DFT results

At the HISS + transition-state theory with r²SCAN prefactors level, interstitial H in amorphous InGaZnO4 of low density (4.75 g/cm³) (mean over sites) (remark: a learned potential made the glass; not checked against measurements; leaves out hops that are too fast for the theory, which lowers the mean) shows a log10 of the lowest-barrier hop's rate per second (charge +1, the proton moves to another O, at 250 °C) of 5.4 and a log10 of the lowest-barrier hop's rate per second (charge +1, the proton moves to another O, at 400 °C) of 7.1.